Calculated properties

With r2SCAN, we obtain for dissolved Ni in TiC [Fm-3m] (rich limits from the elemental reference phases or the onset of spontaneous vacancy formation, neglecting secondary compound phases) (remark: this method missed its lab check) an equilibrium activation energy Q for diffusion via C vacancies in the Ti-rich limit, measured from its lowest-energy site of 2.15 eV and a C-rich equilibrium activation enthalpy of diffusion via V_C, with its most stable site as the zero of energy of 3.82 eV. Calculations on dissolved Al in MoC [P-6m2] (rich limits from the elemental reference phases or the onset of spontaneous vacancy formation, neglecting secondary compound phases) with optB86b-vdW on r2SCAN geometries (remark: the same calculation in r2SCAN missed its lab check; this route is in doubt) yield an equilibrium activation energy Q for diffusion via C vacancies in the Mo-rich limit, measured from its lowest-energy site of 5.62 eV and a C-rich equilibrium activation enthalpy of diffusion via V_C, with its most stable site as the zero of energy of 6.97 eV. Calculations on dissolved Ru in ZrC [Fm-3m] (rich limits from the elemental reference phases or the onset of spontaneous vacancy formation, neglecting secondary compound phases) with PBEsol on r2SCAN geometries (remark: the same calculation in r2SCAN missed its lab check) yield an equilibrium activation energy Q for diffusion via C vacancies in the Zr-rich limit, measured from its lowest-energy site of 3.69 eV and a C-rich equilibrium activation enthalpy of diffusion via V_C, with its most stable site as the zero of energy of 6.59 eV. Calculations on dissolved Ag in WC [P-6m2] (rich limits from the elemental reference phases or the onset of spontaneous vacancy formation, neglecting secondary compound phases) with r2SCAN (remark: this method missed its lab check; this route is in doubt) yield an equilibrium activation energy Q for diffusion via C vacancies in the W-rich limit, measured from its lowest-energy site of 9.24 eV and a C-rich equilibrium activation enthalpy of diffusion via V_C, with its most stable site as the zero of energy of 10.62 eV. Calculations on dissolved Si in TaC [Fm-3m] (rich limits set by the pure elements or spontaneous vacancies, ignoring other compounds) with r2SCAN (remark: this method missed its lab check) yield an equilibrium activation energy Q for diffusion via C vacancies in the Ta-rich limit, measured from its lowest-energy site of 3.94 eV and a C-rich equilibrium activation enthalpy of diffusion via V_C, with its most stable site as the zero of energy of 5.83 eV.